DFT results

Within r²SCAN+rVV10, Sr3MgGeTe2 in P4/nmm is found to have an average volume per atom of 32.5 Å3/atom.